Simulation summary

| Crystal | Space group | Theory | Cathode specific energy vs. Na metal [Wh/kg] |
|---|---|---|---|
| NaNi(SO₄)F | C2/c | DFT (r2SCAN) | 673 |